{"compound": "Mg2ZnSSe2", "space_group": "P3m1", "system": "keeping the Cd2ZnSSe2 lattice", "method": "DFT (LDA)", "computed band gap [eV]": 1.5}
{"compound": "Au2Br3Cl", "space_group": "Pm", "system": "at a pressure of 2 GPa", "method": "r²SCAN+D3(BJ)", "density of states within about 0.2 eV of the Fermi level [states/eV per atom]": 0.736}
{"compound": "Nb", "space_group": "Fddd", "method": "PET-OMAD-S (machine-learned potential)", "lowest optical phonon at the zone centre (negative if imaginary) [cm⁻¹]": 23.36}
{"compound": "AgCd2InS4", "space_group": "I-42m", "system": "-4.5% biaxial strain in the (001) plane", "method": "r²SCAN+D3(BJ)-ATM", "remark": "doubtful", "mean electronic relative permittivity": 6.110, "long-wavelength refractive index (mean over directions)": 2.472}
{"compound": "Cu5PdSn2", "space_group": "I4/mmm", "method": "PET-OMAD-S (machine-learned potential)", "shear modulus (Hill average) [GPa]": 34.72, "Young's modulus (Hill average) [GPa]": 95.43, "highest zone-centre vibration of the computed cell [cm⁻¹]": 224.2, "energy of mixing from Pd3Sn and Cu3Sn in the Pm-3m structure [meV/atom]": -7.875, "Poisson's ratio (Hill average)": 0.374, "longitudinal speed of sound in a polycrystal [km/s]": 4.225}
{"compound": "MgCdZn3S5", "space_group": "R3m", "system": "uniaxial strain ∥ [1-100]: -1%", "method": "DFT (PBEsol)", "volume [Å³ per atom]": 21}
{"compound": "MoCuZn", "space_group": "P4mm", "method": "r²SCAN+SOC", "volume [Å³ per atom]": 14}
{"compound": "Sc3Au2Zn", "space_group": "P4/mmm", "method": "DFT (PBEsol)", "lowest optical phonon at the zone centre (negative if imaginary) [cm⁻¹]": 55.94}
{"compound": "HfNb2N", "space_group": "P4/nmm", "system": "(001)-plane biaxial strain: +3%", "method": "DFT (LDA)", "remark": "doubtful: the average over energy may be far from the value at the Fermi level itself, and can even change the other way", "density of states within about 0.2 eV of the Fermi level [states/eV per atom]": 0.666}
{"compound": "Hf2Ge", "space_group": "I4/mcm", "method": "DFT (PBEsol)", "volume [Å³ per atom]": 19}
{"compound": "TaNbRu4Cu2", "space_group": "I4/mmm", "method": "DFT (r2SCAN)", "volume [Å³ per atom]": 14}
{"compound": "Ni3Ga", "space_group": "Pm-3m", "experiment": "band gap = 0 eV (Cu3Au type, a metal, no gap)", "method": "r²SCAN+rVV10", "computed band gap [eV]": 0.0}